Calculations on a B atom occupying a F lattice site in alpha-aluminum fluoride (R-3c) with DD-RSH-CAM (remark: this charge state isn't settled) yield a shortest B–F separation, defect charge +4 of 1.36 Å, an off-center distance of the B dopant, charge state +4 of 1.97 Å, a shortest B–F separation, defect charge +2 of 1.32 Å, an off-center distance of the B dopant, charge state +2 of 1.32 Å, a shortest B–F separation, defect charge +1 of 1.35 Å and an off-center distance of the B dopant, charge state +1 of 0.94 Å.